First-principles data

Compound & Symmetry & Case & Functional & Remark & Result \\
\hline
LaTaN$_2$O & P2$_1$/m, No. 11 & (010) slab, 3.9 Å thick layer & r2SCAN+D3(BJ)-ATM & - & surface energy 1.0 J m⁻² \\
ZnVO$_3$ & Cmcm, No. 63 & - & PBEsol+U+SOC & - & calculated bandgap energy 2.8 eV \\
Pd$_7$SeTe$_8$ & C2/m, No. 12 & middle impurity pair & r2SCAN+SOC & doubtful: it includes the strain energy of another functional's geometry & E(pair) − E(isolated defects) -0.372 eV \\
CoCl$_3$ & R-3, No. 148 & 2D form, 1L & HSE12s & - & ionization energy 8.5 eV \\
ZrSe2I2 & C2/m & sheet, 4 layers & HSE06+D3 & - & ionization energy 6.3 eV \\
LaY$_2$Lu$_3$O$_9$ & Cm, No. 8 & neutral missing O atom (next to 2 La and 2 Lu), 30 atoms/cell & hybrid DFT (HSE06) & - & average outward breathing displacement of the defect's nearest neighbours 0.021 Å; maximum displacement of a host atom from its unrelaxed position 0.116 Å \\
Sr$_2$Au$_4$InSn$_3$ & C222, No. 21 & - & DFT (r2SCAN) & - & electronic density of states near the Fermi level (within about 0.4 eV) 0.389 states/eV per atom \\
AgCu$_2$Al & P4mm, No. 99 & (110) slab, 6.5 Å thick layer & r2SCAN+D3(BJ)+SOC & doubtful: the k-mesh, or the interpolation on it, may be too coarse & work function Φ 4.7 eV \\
MnFeGe & Pmmn & - & DFT (r2SCAN) & - & electronic density of states near the Fermi level (within about 0.4 eV) 0.475 states/eV per atom; spin polarization near the Fermi level -32.93 %; largest on-site spin moment 3.360 Bohr magnetons \\
Ga$_2$Se$_5$ & C2/m, No. 12 & 2D form, 1L & MGGAC & - & ionization energy 6.0 eV \\
antiperovskite La$_3$InO & Pm-3m, No. 221 & neutral missing La atom, 40 atoms/cell & DFT (r2SCAN) & - & average outward breathing displacement of the defect's nearest neighbours 0.023 Å; maximum displacement of a host atom from its unrelaxed position 0.136 Å \\
K2NaSbO4 & I-4 & - & DFT (r2SCAN) & doubtful: it includes the strain energy of another functional's geometry & formation energy from the elements -1.8 eV per atom \\
Ir$_3$B$_2$ & Fdd2, No. 43 & neutral missing B atom, 30 atoms/cell & MS0 & - & electronic density of states near the Fermi level (within about 0.4 eV) 0.657 states/eV per atom \\
RbWBr$_6$ & R-3m, No. 166 & - & hybrid DFT (HSE06) & doubtful: a missing or small moment may come from starting with too little spin, or none & calculated bandgap energy 0.0 eV \\
YSc$_3$Ge$_8$ & C222, No. 21 & - & vdW-DF2 & doubtful: it includes the strain energy of another functional's geometry & formation energy from the elements -0.2 eV per atom \\
Fe$_3$AlGe & R-3m, No. 166 & (10-11) slab, 12.6 Å thick layer & DFT (r2SCAN) & - & electronic density of states near the Fermi level (within about 0.2 eV) 0.517 states/eV per atom; spin polarization near the Fermi level -19.47 %; largest on-site spin moment 2.739 Bohr magnetons \\
K$_2$ScTlI$_6$ & R3, No. 146 & substitutional Te impurity at the I site (site 2 of 2), 1 of 24 replaced & DFT (r2SCAN) & - & net spin magnetization integrated over the cell 1 Bohr magnetons; largest on-site spin moment 0.511 Bohr magnetons \\
IrF3 & R-3c & (10-10) surface, 4.3 Å film & DFT (PBEsol) & - & surface energy 0.8 J m⁻² \\
Nb2GaN & P63/mmc & (11-20) surface, 7.8 Å film & DFT (r2SCAN) & - & electronic density of states near the Fermi level (within about 0.2 eV) 0.593 states/eV per atom \\
HfNb$_2$VN$_4$ & P3m1, No. 156 & (11-20) slab, 7.4 Å thick layer & DFT (r2SCAN) & doubtful & surface energy 2.4 J m⁻² \\
Rb$_2$NiCl$_5$ & I4mm, No. 107 & substitutional K impurity at the Rb site, 1 of 8 replaced & WC & - & calculated largest gap near E$_F$ 0.532 eV; calculated HOMO-LUMO gap 0.532 eV \\
Pt$_2$Ag & P-3m1, No. 164 & (10-10) slab, 11.9 Å thick layer & DFT (r2SCAN) & - & electronic density of states near the Fermi level (within about 0.2 eV) 0.913 states/eV per atom \\
MoPt$_5$Cu$_4$ & P4/mmm, No. 123 & (110) slab, 5.8 Å thick layer & vdW-DF-cx & - & electronic density of states near the Fermi level (within about 0.2 eV) 0.828 states/eV per atom \\
MgCd$_2$Te$_3$ & Cc, No. 9 & - & hybrid DFT (HSE06) & - & effective mass of electrons 0.14 m0 \\